Q: What does r²SCAN give for the nickel platinum antimonide NiPtSb2 (P-3m1)?
A: The magnetic moment is 0.00 μB per atom.

Task: estimate the r²SCAN result for the titanium cadmium nitride Ti4Cd5N3 (R-3m).
Answer: magnetic moment 0.00 μB per atom

Task: estimate the r²SCAN result for the sodium lutetium oxide NaLuO2 (I41/amd).
Answer: magnetic moment 0.00 μB per atom

Q: What does GGA-PBE give for the Ba-Rh compound Ba2Rh (P-3m1)?
A: The magnetic moment is 0.00 μB per atom.

Q: What does r²SCAN give for the Sc-Ti compound ScTi (P4/mmm)?
A: The magnetic moment is 0.00 μB per atom.

Q: What does r2SCAN+rVV10 give for KAlPH (P3m1)?
A: The magnetic moment is 0.00 μB per atom.

Task: estimate the r2SCAN+rVV10 result for wurtzite MgTe.
Answer: magnetic moment 0.00 μB per atom

Q: What does GGA-PBE give for NaBaH3 (R-3c)?
A: The magnetic moment is 0.00 μB per atom.